Calculated properties

amorphous InGaZnO4 (cooled at 3 K/ps), O atom (bonded to 1 In, 1 Ga and 1 Zn; 3.49 Å from the defect) at an O vacancy holding one H (charge -1; as H on metal; the missing O was bonded to 1 Ga and 2 Zn; nearest metals Ga at 1.8 Å, Zn at 2.0 Å, Zn at 2.7 Å, Ga at 3.0 Å and Ga at 3.3 Å); HSE06 on r²SCAN geometries (remark: such values missed their lab check; a learned potential made the glass; metals trap two of the electrons, and in HSE06 such forms are almost never as stable as charge +1; includes a lasting rearrangement of the glass); ¹⁷O C_Q: 4.55 MHz